Computed values

With DLPNO-CCSD(T)/CBS//B3LYP-D4 plus ωB97M-V/SMD solvation, we obtain for NH3 + Si(OH)3(N(SiH3)2) → Si(OH)3(NH2) + SiH3(NHSiH3) (in water) (undissociated solutes at 1 mol L⁻¹ in pure water, no explicit solvent molecules) (remark: checked against only a few measurements) a Gibbs energy of reaction at 25 °C of 5.5 kJ/mol.